Calculated properties

- mono-Cl-terminated Si(100)-(2×1) (one Cl bonded to each dimer atom), etch step (*Si)2SiCl2 → the surface without it + SiCl2(g) (SiCl2 leaving; once the site has reacted with 1 Cl2), 1.18 nm² surface cell: transition-state theory on r²SCAN+rVV10 (remark: this method missed its lab check on barriers; includes the strain of a crowded layer; the products lie above the transition state) log10 of the rate constant of crossing the barrier in s⁻¹ (25 °C) -10.1, log10 of the rate constant of crossing the barrier in s⁻¹ (250 °C) 0.4, log10 of the rate constant of crossing the barrier in s⁻¹ (600 °C) 5.9
- α-cristobalite SiO2(101) surface with 4.9 single silanols/nm², etch step (*O)3SiBr + HF(g) + H2O(g) → (*O)2SiBrF + *OH + H2O(g) (HF breaking the Si-O back bond, with H2O as the proton's relay), 1.63 nm² surface cell: transition-state theory on HSE06-D3(BJ)//r²SCAN+rVV10 (remark: r2SCAN+rVV10 missed its lab check on barriers; the products lie above the transition state) log10 of the rate constant of crossing the barrier in s⁻¹ (from the adsorbed state, 25 °C) -13.6, log10 of the rate constant of crossing the barrier in s⁻¹ (from the adsorbed state, 250 °C) -2.5, log10 of the rate constant of crossing the barrier in s⁻¹ (from the adsorbed state, 600 °C) 3.3
- otherwise clean GaN(10-10), reaction CH3* + H* → CH4(g) (recombinative desorption) at two bonded surface atoms (Al-CH3 and N-H), 1.32 nm² cell: transition-state theory on RPBE//r²SCAN+rVV10 (remark: r2SCAN+rVV10 missed its lab check on barriers) log10 of the rate constant of crossing the barrier in s⁻¹ (700 °C) 3.7, log10 of the rate constant of crossing the barrier in s⁻¹ (900 °C) 5.3, log10 of the rate constant of crossing the barrier in s⁻¹ (1100 °C) 6.4
- otherwise hydrogen-covered silicon (110) surface, reaction Ge2H6(g) → GeH3* + GeH3* (dissociative adsorption; GeH3 goes to the Si atom and GeH3 to the Ge atom) at two bonded surface atoms (bare Si and bare Ge), 1.25 nm² surface cell: transition-state theory on rev-vdW-DF2//r²SCAN+rVV10 (remark: r2SCAN+rVV10 missed its lab check on barriers) log10 of the rate constant of crossing the barrier in s⁻¹ (from the adsorbed state, 800 °C) 10.3, log10 of the rate constant of crossing the barrier in s⁻¹ (from the adsorbed state, 1000 °C) 10.7
- otherwise clean Si(001)-(2×1) with one subsurface C atom directly below the reaction site, reaction H* + H* → H2(g) (recombinative desorption) at the two atoms of one dimer (Si-H and Si-H), 2.36 nm² surface cell: transition-state theory on RPBE//r²SCAN+rVV10 (remark: r2SCAN+rVV10 missed its lab check on barriers; a lower path may exist) log10 of the rate constant of crossing the barrier in s⁻¹ (400 °C) -4.7, log10 of the rate constant of crossing the barrier in s⁻¹ (600 °C) -0.5, log10 of the rate constant of crossing the barrier in s⁻¹ (800 °C) 2.1, log10 of the rate constant of crossing the barrier in s⁻¹ (1000 °C) 3.9
- β-Si3N4(0001) with 6.0 NH2 and 6.0 NH per nm², reaction N-SiH2I* + NH2 → N-SiHI* + NH3 (hydrogen abstraction by a radical; following N-H* + SiH2I2 → N-SiH2I* + HI; the grafted Si is bonded to one NH of the surface), 1.50 nm² cell: transition-state theory on HSE06-D3(BJ)//r²SCAN+rVV10 with a CCSD(T) cluster correction (remark: not checked against measurements) log10 of the rate constant of crossing the barrier in s⁻¹ (from the adsorbed state, 300 °C) 9.7
- clean amorphous HfO2 surface, ligand transfer O* + TiF4 → O-TiF3* + F*, which hands F to a top Hf atom (originally bonded to 5 O), 1.19 nm² surface cell: transition-state theory on RPBE//r²SCAN+rVV10 (remark: not checked against measurements; a higher saddle may lie on the way; a ligand has nearly transferred in the adsorbed state; one patch of a glass that a learned potential made) log10 of the rate constant of crossing the barrier in s⁻¹ (from the adsorbed state, 150 °C) 2.8, log10 of the rate constant of crossing the barrier in s⁻¹ (from the adsorbed state, 250 °C) 4.7, log10 of the rate constant of crossing the barrier in s⁻¹ (from the adsorbed state, 350 °C) 6.0
- Mo(110) with 3.6 F per nm² on its terrace, etch step *MoOF2 + *F → MoOF3(g) (the Mo is an adatom, and takes F from the terrace), 1.12 nm² cell: transition-state theory on rev-vdW-DF2//r²SCAN+rVV10 (remark: not checked against measurements; the products lie above the transition state) log10 of the rate constant of crossing the barrier in s⁻¹ (25 °C) 5.4, log10 of the rate constant of crossing the barrier in s⁻¹ (250 °C) 8.4, log10 of the rate constant of crossing the barrier in s⁻¹ (600 °C) 10.0